Calculated properties

* Cu (copper) [Fm-3m], randomly distributed substitutional Rh on Cu sites, concentration of 12.0 per 100 host sites: GGA-PBEsol closest Rh···Rh contact 2.54 Å, smallest separation between any rhodium atom and its nearest copper neighbour 2.51 Å, closest Cu···Cu contact 2.47 Å
* Rh50Ti50 with an amorphous structure, generated by melt quenching: GGA-PBEsol (remark: a learned potential made the glass) smallest distance between two rhodium atoms 2.52 Å, minimum Rh–Ti pair distance r_min 2.32 Å, smallest distance between two titanium atoms 2.62 Å